First-principles data

In experiments on Ag (Fm-3m), the shear modulus is 30 GPa (polycrystal, annealed, commercial purity) and the Young's modulus is 81 GPa. DFT-PBEsol gives 4H-Ag (#194) a N(E) within ~0.2 eV of E_F of 0.273 states/eV per atom, an average electron speed at the Fermi level of 13.53 10⁵ m/s, a modulus of rigidity (Hill average) of 34.29 GPa, an E_VRH of 93.75 GPa, a second-order elastic constant C11 of 162.3 GPa and a second-order elastic constant C12 of 102.9 GPa.